At the HSE06//r²SCAN+rVV10 level, the removal of one surface atom as LaF3(g) on reconstructed fluorinated h-La$_2$O$_3$(0001) with F, after substitution of 2.5 O nm⁻² by 2 F apiece (surface area of 1.20 nm² per cell) (remark: not checked against measurements; a rebuilt layer, which a real surface needn't reach; an upper bound) shows a removal energy of the most easily removed site found, with surface species providing any ligands of 3.57 eV.
According to ωB97M-V/C-PCM//B3LYP-D4, scission of the Ge–O linkage in Ge(GeH$_3$)$_3$–OGeH$_3$ (cluster representing the native oxide on Ge) by H$_3$PO$_4$ in water (3 additional explicit water molecules, 1 M etchant, associative mechanism) (remark: this method missed its lab check) has an overall free-energy barrier ΔG‡ (25 °C, largest climb from the reactants or any earlier minimum) of 76.0 kJ/mol and a log10(k$_{Eyring}$/s⁻¹) per bond at 25 °C with 1 mol/L etchant of -0.5.
At the r²SCAN level, an O atom (of a hydroxyl; neighbours Zn at 2.18 Å (which has 5 O), In at 2.24 Å (5 O), In at 2.25 Å (5 O); H at 0.986 Å; 0.99 Å from the defect) at interstitial H (charge +1; as a hydroxyl; nearest metals Zn at 2.3 Å, Zn at 2.3 Å, Zn at 2.6 Å, In at 2.6 Å and In at 2.8 Å) in a-In-Zn-O (cation ratio In:Zn = 1:1) (remark: not checked against measurements; a learned potential made the glass; without the cell's charged background, about 0.2 eV higher per unit of positive charge; with the core hole its sign may differ) shows an initial-state contribution to the O 1s binding energy shift from the average over O atoms in the defect-free film of 0.57 eV and a defect-induced initial-state shift in the O 1s binding energy of the same atom of 1.00 eV.
According to DD-PBE0 on HSE06 geometries, a nitrogen–germanium defect pair (N$_\text{O}$–Ge$_\text{Y}$) in cubic Y$_2$O$_3$ [Ia$\bar{3}$] (charge +3, spin 1/2, on the Y site with 6 O at a mean 2.28 Å, about C1 symmetry, nucleus: N with 1 O at 1.35 Å, 1 Ge at 1.90 Å and 1 Y at 3.13 Å, part of the defect and with the most spin) has an a$_{iso}$(¹⁴N) of 31.6 MHz, a ¹⁴N dipolar HFCC A$_{dip}$ (A∥ = A$_{iso}$ + 2A_dip) of 37.1 MHz, a quadrupolar coupling constant C$_Q$ for nitrogen-14 of -4.34 MHz and a site spin magnetisation (Voronoi-cell integration) of 0.725 electrons.
According to ωB97M-V/SMD//B3LYP-D4, the aqueous oxidation of the Si-Si bond of SiH2(SiH3)-SiH3 (a cluster model of silicon) by HO2⁻ (2 further explicit waters, etchant at 1 mol/L, multistep oxidation) (remark: this method missed its lab check) has an overall free-energy barrier ΔG‡ (25 °C, largest climb from the reactants or any earlier minimum) of 57.7 kJ/mol, a log10(k$_{Eyring}$/s⁻¹) per bond at 25 °C with 1 mol/L etchant of 2.7 and a common logarithm of the per-bond second-order rate constant k$_2$ in L mol⁻¹ s⁻¹ (Eyring theory, 25 °C, infinite dilution) of 2.7.
At the r²SCAN on r²SCAN+rVV10 geometries level, the reaction Si-O + CH3OH → Si-OCH3 + H-O of one molecule with one Si-O bond in amorphous phase of Si$_2$N$_2$O (site selected for a low-energy activated complex, Si–O distance 1.63 Å, first shell of 3 O and 1 N for the attacked Si and 2 Si for the leaving O, Si–O–Si = 122°) (remark: not checked against measurements; a learned potential made the glass) shows a reactant complex energy with respect to the isolated molecule and the empty glass of -0.18 eV.
At the r²SCAN+rVV10 level, wz-AlN:B,Lu with 16.7% B and 16.7% Lu as percentages of all cation sites (unstressed, one Al$_{32}$B$_8$Lu$_8$N$_{48}$ SQS, uniform polarity inversion across the flat-layer hexagonal state) shows a transition-state cell volume normalised by the number of cation sites of 21.22 Å3, a c/a ratio at the transition state of 1.378 and a computed band-gap energy (at the transition state) of 2.6 eV.
At the LAK on r²SCAN geometries level, cubic SrTiO3 (Pm-3m) with F on 2.08% of the O sites (1.0×10²¹ cm⁻³) (periodic array of neutral dopants, at the undoped r2SCAN lattice, no spin-orbit coupling) (remark: not checked against measurements; forms that distort the whole host were lower) shows an E$_F$ − E$_C$ (undoped host with the same number of electrons in jellium) of 0.149 eV.
According to harmonic transition-state theory on optB88-vdW//rev-vdW-DF2, the reaction Al(CH3)3* → Al(CH3)2* + CH3* on Ru(10-15) precovered with 7.4 CH3 per nm² (1.35 nm² cell) (remark: the same calculation in rev-vdW-DF2 missed its lab check on clean surfaces' barriers; the layer rearranges into a higher form than its reference, and a lower one may exist; any barrier to entering the layer is left out; may be too fast, as any rise to the separated fragments isn't counted) has a log10 of the reactive uptake coefficient at 300 °C, excluding site blocking by the layer of -0.7.
At the DD-PBE0 on HSE06 geometries level, a tantalum-for-aluminum substitution in alpha-Al$_2$O$_3$ [R$\bar{3}$c] (charge 0, spin 1, about C3 symmetry, nucleus: Ta with 6 O at 2.04 to 2.12 Å, part of the defect and with the most spin) (remark: transition-metal guests' couplings missed their lab check; much of the isotropic part may be the PAW potential's error; the PAW potential made test molecules' isotropic parts too large; the orbital term is left out, and may be large; the isotropic part lacks core polarization) shows a ¹⁸¹Ta isotropic hyperfine constant a of -618 MHz.
At the HSE06 level, a nitrogen-for-oxygen substitution in ordered Hf$_{0.5}$Zr$_{0.5}$O$_2$ [Pc] (O site, CN = 2 Hf + 1 Zr, ⟨d⟩ = 2.11 Å, M = 1 μB (q = +2) and 0 μB (q = +1), metastable geometry for q = +1) shows an ε(2+/+) − E$_v$ of 2.17 eV and an E$_c$ − ε(2+/+) of 3.45 eV.
At the TASK level, O_i point defect near the interface of a-Al$_2$O$_3$ on a-InGa$_3$Zn$_2$O$_8$ (6.9 Å inside a-InGa$_3$Zn$_2$O$_8$ from interface 2, coordinated by 2 O (q = +2) or by 1 Ga and 2 In (q = -2)) (remark: one site in one model; the same calculation in HSE06 missed its lab check) shows a U_eff (q = +1) of 0.73 eV.
At the r²SCAN level, a Zn atom (bonded to 4 O at 1.97 to 2.01 Å) in amorphous indium gallium zinc oxide with an atomic ratio of In:Ga:Zn = 5:1:6 (pristine structure from quench run 6) (remark: such values missed their lab check; a learned potential made the glass) shows a ⁶⁷Zn quadrupole coupling C_Q (eQV_zz/h) of 14.7 MHz and an electric-field-gradient (EFG) asymmetry η of 0.59.
At the PBE0-D3(BJ) on r²SCAN+rVV10 geometries level, the reaction Sn-O + HF → Sn-F + H-O of one molecule with one Sn-O bond in amorphous ZnSnO3 (at one 2.04 Å bond picked as typical, with the attacked Sn bonded to 6 O, and the leaving O to 2 Sn and 1 Zn at angles of 127° and 128° to the bond) (remark: a learned potential made the glass) shows a computed gamma-point energy gap of the simulation cell before exposure to the molecule of 3.13 eV.
According to RPBE//r²SCAN+rVV10, the etch step (*N)SiF3 + HF(g) + HF(g) → *NH + HF(g) + SiF4(g) (HF breaking the last Si-N back bond, with a second HF as the proton's relay; once the site has reacted with 2 HF; the site also has a dative bond to *NH2) on amorphous Si$_3$N$_4$ functionalized with NH$_2$ (4.3/nm²) and NH (4.3/nm²) (Si site with initial bond lengths Si–F 1.61, 1.61 and 1.63 Å, Si–N 1.73 and 2.15 Å, cleavage of the 1.73 Å bond, 1.16 nm² surface cell) (remark: not checked against measurements; one patch of a glass that a learned potential made; one site of one small amorphous model; the surface is metastable, as it has a lower form) has an E$_{coads}$ (both molecules before reaction, negative when bound) of -0.79 eV.
At the DD-PBE0 on HSE06 geometries level, a substitutional gold impurity in α-Ge (at the measured lattice, charge 0, spin 1/2, about Cs symmetry, nucleus: Ge with 4 Ge at 2.45 to 2.49 Å, 4.55 Å from the atom with the most spin, mean of 2 alike) (remark: sensitive to the k-mesh; rough, as it's sensitive to the k-mesh; the isotropic part lacks core polarization) shows an isotropic ⁷³Ge hyperfine constant of -3.92 MHz and a b(⁷³Ge) (hyperfine tensor with A∥ = a + 2b) of -0.95 MHz.
At the r²SCAN+rVV10 level, polar orthorhombic (Pca21) ZrO2 with Si on 3.12% of the cation sites and Ce on 3.12% of the cation sites (stress-free, one quasi-random Zr30SiCeO64 cell, uniform polarization reversal with oxygen crossing the cation planes, through Pbcm) shows a transition-state cell volume normalised by the number of cation sites of 33.31 Å3 and a computed band-gap energy (at the transition state) of 2.3 eV.
According to HSE06, the H interstitial near the SiO$_2$/Si(001) interface (model 2) (d = 1.3 Å into Si, interface 1, q = +1: bonded to 2 Si, q = -1: bonded to 1 Si, E$_F$ at VBM of Si, referenced to H$_2$ molecules) (remark: one site in one model; not checked against measurements) has a ΔE$_f$, charge state +1 of 0.27 eV, a ΔE$_f$, charge state 0 of 0.82 eV and a ΔE$_f$, charge state -1 of 1.71 eV.
At the ωB97M-V/SMD//B3LYP-D4 level, H$_3$O⁺-mediated Ge–O bond hydrolysis in Ge(OH)$_3$–OGe(OH)$_3$ (GeO$_2$ cluster model) in aqueous solution (no further explicit waters, etchant at 1 mol/L, associative path) (remark: this method missed its lab check; with so few waters the barrier may be far off) shows an overall free-energy barrier ΔG‡ (25 °C, largest climb from the reactants or any earlier minimum) of 56.6 kJ/mol, a log10(k$_{Eyring}$/s⁻¹) per bond at 25 °C with 1 mol/L etchant of 2.9 and a common logarithm of the per-bond second-order rate constant k$_2$ in L mol⁻¹ s⁻¹ (Eyring theory, 25 °C, infinite dilution) of 6.4.
At the rev-vdW-DF2//r²SCAN+rVV10 level, the removal of one surface atom as SiS(g) on rearranged bare-surface C54-TiSi$_2$(001) with 11.5 S atoms per nm² adsorbed (surface area of 1.57 nm² per cell) (remark: not checked against measurements; a rebuilt layer, which a real surface needn't reach; an upper bound) shows a removal energy of the most easily removed site found, with surface species providing any ligands of 2.75 eV.
At the r²SCAN+rVV10 level, a short-circuited RuO$_2$(100)/Hf$_{0.5}$Zr$_{0.5}$O$_2$(001)/RuO$_2$(100) capacitor with a polar Pca2_1 film and O-terminated electrodes (8 cation planes thick, ordered alloy, rutile RuO2 strained to fit the film, abrupt single-domain model, polarization counted from cubic fluorite, with 1/2 O removed and 1/2 F added for each outermost cation at its top interface, polarized toward the top interface, planes counted from the interface that the polarization points away from) (remark: not checked against measurements; an electrode reconstructed) shows an out-of-plane polar cation–anion displacement in cation layer 2 of 0.16 Å, an out-of-plane polar cation–anion displacement in cation layer 3 of 0.21 Å, an out-of-plane polar cation–anion displacement in cation layer 4 of 0.22 Å, an out-of-plane polar cation–anion displacement in cation layer 5 of 0.22 Å, an out-of-plane polar cation–anion displacement in cation layer 6 of 0.22 Å and an out-of-plane polar cation–anion displacement in cation layer 7 of 0.22 Å.
According to DD-PBE0 on HSE06 geometries, B on Si's site next to C on Si's site in 3C-SiC [F-43m] (3C polytype, charge 0, spin 1/2, about Cs symmetry, nucleus: B with 3 C at 1.64 Å, part of the defect, 2.61 Å from the atom with the most spin) has a ¹¹B isotropic HFCC of 2.00 MHz, a ¹¹B anisotropic hyperfine constant b (A∥ = a + 2b) of 1.78 MHz, a ¹¹B quadrupolar coupling constant C$_Q$ of 3.96 MHz and a site spin magnetisation (Voronoi-cell integration) of 0.029 electrons.
According to r²SCAN on HSE06 geometries, a vacancy–sodium defect pair (V$_\text{Mg}$–Na$_\text{Mg}$) in B1 MgO (charge -1, spin 1, about C2v symmetry, nucleus: Na with 6 O at 2.21 to 2.25 Å, part of the defect, 2.25 Å from the atom with the most spin) (remark: the isotropic part lacks core polarization) has a ²³Na isotropic hyperfine coupling constant of -3.44 MHz and an anisotropic ²³Na hyperfine constant b (A∥ = a + 2b) of -0.51 MHz.
At the PBE0-D3(BJ)//ωB97X-D3(BJ) level, the gas-phase dissociative electron attachment e⁻ + BCl2(hfac) → BCl(hfac)⁻ + Cl (hfac: hexafluoroacetylacetonato) (remark: not checked against measurements) shows a 0 K thermochemical threshold energy of 0.51 eV.
At the r²SCAN-D4//ωB97X-D3(BJ) level, the oxidative addition PtCl₂(CO)(g) + H₂S(g) → PtH(SH)Cl₂(CO)(g) (remark: the same calculation in ωB97M-V missed its lab check on activation energies) shows a ΔH‡(298 K) relative to separated reactants on the singlet surface of -37.2 kJ/mol.
According to rev-vdW-DF2, an ordered monolayer of the phosphonic acid C18H39O3P (R-PO(OH)2 → RPO3H* + ½ H2, R = octadecyl) on bare WC(0001), ending in W (surface density 3.9 molecules per nm², 2 in each cell) (remark: not checked against measurements) has a SAM formation energy per molecule vs the unfunctionalized surface and gas-phase precursor (negative if exothermic) of -4.12 eV, an energy change per unit area on reaction of the gas with the uncoated surface (negative if energy is released) of -16.1 eV/nm² and a bare-substrate work function of 5.18 eV.
At the PBEsol level, rock salt Al0.75Sc0.25N with Mg on 2.08% of the cation sites and Si on 2.08% of the cation sites (stress-free, one quasi-random Al34Sc12SiMgN48 cell) (remark: the same calculation in r2SCAN+rVV10 missed its lab check) shows a relative energy (wurtzite phase = 0) of 79.3 meV per formula unit.
At the PBEsol level, the band of the O-H stretch of OH bonded to Hf and Si (one mode per cell) at the reacting site before the step Hf-O-H* + GaMe3 → Hf-O-GaMe2* + CH4 (earlier: HfCl4 binds at O-H and loses Cl as HCl, then H2O replaces the grafted group's Cl with OH, releasing HCl (three times)) on α-cristobalite SiO$_2$(101) surface with 4.9 single silanol groups per nm² (in-plane cell area of 1.6 nm²) (remark: not checked against measurements; rough, from few k-points) shows an in-plane infrared intensity I$_x$ + I$_y$ per cell of 170 km/mol.
At the binary-encounter-Bethe (BEB) theory on G0W0 levels//ωB97X-D3(BJ) level, gaseous Mo(CO)5(PF3) (name: pentacarbonyl(trifluorophosphine)molybdenum) (remark: not checked against measurements) shows a maximum total electron-impact ionization cross section of 26.3 Å² and a peak position of the electron-impact ionization cross section of 92 eV.
At the r²SCAN+rVV10 on r²SCAN geometries level, the recoil ejection of Ti from the surface of pristine TiN(100) after an uptake of 8.4 O atoms nm⁻² (outward kick perpendicular to the surface on the Ti atom (1 Ti-N plus 4 Ti-O surface bonds, 0.25 Å below the top atom), 0.71 nm² supercell at 0 K) (remark: not checked against measurements; the free atom's calculated spin isn't the real one's) shows a frozen-geometry removal energy E$_{rem}$ of neutral Ti of 18.56 eV.
According to rev-vdW-DF2, H abstraction from HCOOH* forming COOH* and H* on Rh(111) functionalized with 1.9 acac per nm² (1.57 nm² cell, acac: acetylacetonate) (remark: this method missed its lab check on clean surfaces' barriers; the clean surface's value is doubtful; the clean surface's cell may differ in width) has a coverage-induced shift of the transition-state energy from its clean-surface value, both relative to the gas phase of -0.13 eV.
According to r²SCAN+rVV10//rev-vdW-DF2, the reaction Mo((CH$_3$)$_3$CN)2Cl$_2$* → Mo((CH$_3$)$_3$CN)2Cl* + Cl* on Mo(110) precovered with 11.4 H per nm² (in-plane cell area 1.75 nm²) (remark: the same calculation in rev-vdW-DF2 missed its lab check on clean surfaces' barriers; the barrier may be too high, as the path starts above the reactants' lowest state; the clean surface's value is doubtful) has a coverage-induced shift of the transition-state energy from its clean-surface value, both relative to the gas phase of 1.92 eV.